formula & symmetry & system & theory & remark & substitution energy E$_{sub}$ [eV] \\
\hline
MoTiHfSi$_6$ & P2 & point defect Ag$_{Ti}$, substituted fraction x = 1/4 & DFT-PBEsol & - & 3.70 \\
Co6SiGe2 & P-62m & As substituting for Ge, 1 in 6 & DFT (r2SCAN) & - & 0.14 \\
ordered Mg$_{0.25}$Cd$_{0.75}$Se & P-43m & point defect P$_{Se}$, substituted fraction x = 1/16 & hybrid DFT (HSE06) & - & 2.98 \\
ZrNa$_2$Se$_3$ & C2/m & point defect Ca$_{Na}$ (site 1 of 3), substituted fraction x = 1/12 & WC & doubtful: it includes the strain energy of another functional's geometry & -1.24 \\